Simulation summary

white tin (tin), (100)-oriented surface, film thickness 17.3 Å; LDA; density of states within about 0.2 eV of the Fermi level: 0.483 states/eV per atom
NbFeZn2 (P4/mmm); BLYP; density of states within about 0.2 eV of the Fermi level: 0.558 states/eV per atom; mean Fermi velocity: 4.023 10⁵ m/s; spin polarisation near the Fermi level: -21.96 %; largest spin moment on one atom: 2.374 μB
Li4RhH4 (I4/m), (001)-oriented surface, film thickness 4.1 Å; PBEsol; density of states within about 0.2 eV of the Fermi level: 0.240 states/eV per atom
FeB-type titanium monosilicide (Pnma), (001)-oriented surface, film thickness 9.8 Å; LDA; density of states within about 0.2 eV of the Fermi level: 0.830 states/eV per atom